Computed values

formula, symmetry, case, functional, remark, result
zinc monoselenide, -, "interstitial hydrogen complexed with interstitial hydrogen, charge 0, D2d symmetry, atom: one of the defect's two H, with 1 H as neighbours", r2SCAN meta-GGA, -, "on-site force constant (stiffest axis, with all other atoms held) 34.0 eV/Å²; on-site force constant (middle axis, with all other atoms held) 1.32 eV/Å²; on-site force constant (softest axis, with all other atoms held) 0.44 eV/Å²; harmonic zero-point energy with H less that with D 57 meV"
2H-tungsten(IV) selenide, P6₃/mmc, "oxygen dopant on a selenium site complexed with a tungsten-site vacancy, 2H polytype, at the measured lattice, charge -2, C1 but nearly Cs symmetry, atom: the defect's O, with 2 W as neighbours", r2SCAN meta-GGA, the ground state's spin is unsure, "on-site force constant (stiffest axis, with all other atoms held) 20.2 eV/Å²; on-site force constant (middle axis, with all other atoms held) 12.1 eV/Å²; on-site force constant (softest axis, with all other atoms held) 5.28 eV/Å²"
aluminium nitride, -, "boron dopant on an aluminum site complexed with a zirconium dopant on an aluminum site, charge +1, C1 symmetry, atom: the defect's B, with 4 N as neighbours", r2SCAN meta-GGA, "the structure may be metastable in r2SCAN; the defect has a further local mode, which wasn't calculated", "on-site force constant (stiffest axis, with all other atoms held) 17.4 eV/Å²; on-site force constant (middle axis, with all other atoms held) 15.4 eV/Å²; on-site force constant (softest axis, with all other atoms held) 13.4 eV/Å²"
zinc monoxide, -, "silver dopant on a zinc site complexed with a nitrogen dopant on an oxygen site, charge +2, C1 but nearly Cs symmetry, atom: the defect's N, with 1 O, 1 Zn and 1 Ag as neighbours", r2SCAN meta-GGA, -, "on-site force constant (stiffest axis, with all other atoms held) 50.8 eV/Å²; on-site force constant (middle axis, with all other atoms held) 11.9 eV/Å²; on-site force constant (softest axis, with all other atoms held) 1.79 eV/Å²"
beta-gallium sesquioxide, C2/m, "beryllium dopant on a gallium site complexed with a carbon dopant on an oxygen site, charge +1, at a 4-fold site of Ga, 4-fold site of Ga and a 3-fold site of O, C1 symmetry, atom: the defect's C, with 1 O, 1 Be and 1 Ga as neighbours", r2SCAN meta-GGA, -, "on-site force constant (stiffest axis, with all other atoms held) 55.2 eV/Å²; on-site force constant (middle axis, with all other atoms held) 27.5 eV/Å²; on-site force constant (softest axis, with all other atoms held) 9.62 eV/Å²"
wurtzite GaN, P63mc, "B on Ga's site next to B on Ga's site, charge +1, C1 symmetry, atom: the defect's B with the longer distance to its nearest N, with 4 N as neighbours", r2SCAN meta-GGA, further local modes may be missing, "on-site force constant (stiffest axis, with all other atoms held) 19.7 eV/Å²; on-site force constant (middle axis, with all other atoms held) 16.5 eV/Å²; on-site force constant (softest axis, with all other atoms held) 14.5 eV/Å²"
beta-trisilicon tetranitride, -, "phosphorus dopant on a silicon site complexed with a titanium dopant on a silicon site, charge -2, C1 symmetry, atom: the defect's P, with 3 N as neighbours", r2SCAN meta-GGA, -, "on-site force constant (stiffest axis, with all other atoms held) 34.2 eV/Å²; on-site force constant (middle axis, with all other atoms held) 25.9 eV/Å²; on-site force constant (softest axis, with all other atoms held) 19.9 eV/Å²"
bixbyite yttrium sesquioxide, -, "silicon dopant on an yttrium site complexed with an oxygen-site vacancy, charge +2, C1 symmetry, atom: the defect's Si, with 4 O as neighbours", r2SCAN meta-GGA, -, "on-site force constant (stiffest axis, with all other atoms held) 37.0 eV/Å²; on-site force constant (middle axis, with all other atoms held) 34.7 eV/Å²; on-site force constant (softest axis, with all other atoms held) 31.6 eV/Å²"
diamond-cubic Ge, Fd-3m, "P on Ge's site next to S on Ge's site, at the measured lattice, charge +1, C3v symmetry, atom: the defect's P, with 3 Ge as neighbours", r2SCAN meta-GGA, -, "on-site force constant (stiffest axis, with all other atoms held) 11.4 eV/Å²; on-site force constant (middle axis, with all other atoms held) 11.4 eV/Å²; on-site force constant (softest axis, with all other atoms held) 6.50 eV/Å²"
cubic diamond (carbon), -, "substitutional silicon dopant complexed with a carbon self-interstitial, charge +1, C1 but nearly Cs symmetry, atom: the defect's C, with 3 C as neighbours", r2SCAN meta-GGA, -, "on-site force constant (stiffest axis, with all other atoms held) 93.1 eV/Å²; on-site force constant (middle axis, with all other atoms held) 69.0 eV/Å²; on-site force constant (softest axis, with all other atoms held) 24.4 eV/Å²"
cubic scandium sesquioxide, Ia3̄, "aluminum dopant on a scandium site complexed with interstitial hydrogen, charge +1, C1 symmetry, atom: the defect's H, with 1 O and 1 Sc as neighbours", r2SCAN meta-GGA, -, "on-site force constant (stiffest axis, with all other atoms held) 36.1 eV/Å²; on-site force constant (middle axis, with all other atoms held) 4.03 eV/Å²; on-site force constant (softest axis, with all other atoms held) 2.63 eV/Å²; harmonic zero-point energy with H less that with D 88 meV"
orthorhombic hafnium(IV) oxide, Pca2₁, "tantalum dopant on a hafnium site complexed with interstitial hydrogen, charge -3, C1 symmetry, atom: the defect's H, with 1 Ta, 2 Hf and 3 O as neighbours", r2SCAN meta-GGA, -, "on-site force constant (stiffest axis, with all other atoms held) 13.5 eV/Å²; on-site force constant (middle axis, with all other atoms held) 6.37 eV/Å²; on-site force constant (softest axis, with all other atoms held) 1.94 eV/Å²; harmonic zero-point energy with H less that with D 71 meV"
zircon (ZrSiO₄), -, "phosphorus dopant on a silicon site complexed with an yttrium dopant on a zirconium site, charge 0, C2v symmetry, atom: the defect's P, with 4 O as neighbours", r2SCAN meta-GGA, -, "on-site force constant (stiffest axis, with all other atoms held) 73.1 eV/Å²; on-site force constant (middle axis, with all other atoms held) 62.4 eV/Å²; on-site force constant (softest axis, with all other atoms held) 54.7 eV/Å²"
hexagonal La2O3, P-3m1, "F on O's site next to Si on La's site, charge 0, at a 4-fold site of O, C1 but nearly Cs symmetry, atom: the defect's F, with 3 La and 2 O as neighbours", r2SCAN meta-GGA, -, "on-site force constant (stiffest axis, with all other atoms held) 6.32 eV/Å²; on-site force constant (middle axis, with all other atoms held) 4.63 eV/Å²; on-site force constant (softest axis, with all other atoms held) 3.23 eV/Å²"
magnesium monoxide, -, "sodium dopant on a magnesium site complexed with interstitial hydrogen, charge 0, Cs symmetry, atom: the defect's H, with 1 O, 1 Na and 2 Mg as neighbours", r2SCAN meta-GGA, -, "on-site force constant (stiffest axis, with all other atoms held) 45.5 eV/Å²; on-site force constant (middle axis, with all other atoms held) 4.83 eV/Å²; on-site force constant (softest axis, with all other atoms held) 2.63 eV/Å²; harmonic zero-point energy with H less that with D 96 meV"
zinc-blende SiGe, F4̄3m, "boron dopant on a germanium site complexed with interstitial oxygen, an ordered alloy, charge -1, Cs symmetry, atom: the defect's B, with 1 O and 3 Si as neighbours", r2SCAN meta-GGA, -, "on-site force constant (stiffest axis, with all other atoms held) 26.3 eV/Å²; on-site force constant (middle axis, with all other atoms held) 12.2 eV/Å²; on-site force constant (softest axis, with all other atoms held) 11.8 eV/Å²"
4H-carborundum, P6₃mc, "boron dopant on a silicon site complexed with a scandium dopant on a silicon site, 4H polytype, charge -1, Cs symmetry, atom: the defect's B, with 4 C as neighbours", r2SCAN meta-GGA, -, "on-site force constant (stiffest axis, with all other atoms held) 17.4 eV/Å²; on-site force constant (middle axis, with all other atoms held) 15.4 eV/Å²; on-site force constant (softest axis, with all other atoms held) 9.62 eV/Å²"
indium monophosphide, -, "beryllium dopant on an indium site complexed with an oxygen dopant on a phosphorus site, charge +2, Cs symmetry, atom: the defect's Be, with 1 O and 2 P as neighbours", r2SCAN meta-GGA, -, "on-site force constant (stiffest axis, with all other atoms held) 22.6 eV/Å²; on-site force constant (middle axis, with all other atoms held) 9.09 eV/Å²; on-site force constant (softest axis, with all other atoms held) 4.19 eV/Å²"
gallium(III) antimonide, -, "silicon dopant on an antimony site complexed with an antimony-site vacancy, charge +2, Cs symmetry, atom: the defect's Si, with 4 Ga as neighbours", r2SCAN meta-GGA, -, "on-site force constant (stiffest axis, with all other atoms held) 12.2 eV/Å²; on-site force constant (middle axis, with all other atoms held) 11.4 eV/Å²; on-site force constant (softest axis, with all other atoms held) 8.21 eV/Å²"
rhombohedral LaAlO3, R-3c, "N on O's site next to Si on Al's site, charge 0, C1 symmetry, atom: the defect's Si, with 1 N and 5 O as neighbours", r2SCAN meta-GGA, -, "on-site force constant (stiffest axis, with all other atoms held) 26.8 eV/Å²; on-site force constant (middle axis, with all other atoms held) 21.0 eV/Å²; on-site force constant (softest axis, with all other atoms held) 20.7 eV/Å²"
HfZrO4, Pc, "Al on Hf's site next to Si on Hf's site, polar orthorhombic phase, Hf and Zr in alternate (001) planes, charge -1, C1 symmetry, atom: the defect's Si, with 4 O as neighbours", r2SCAN meta-GGA, -, "on-site force constant (stiffest axis, with all other atoms held) 44.0 eV/Å²; on-site force constant (middle axis, with all other atoms held) 40.6 eV/Å²; on-site force constant (softest axis, with all other atoms held) 31.4 eV/Å²"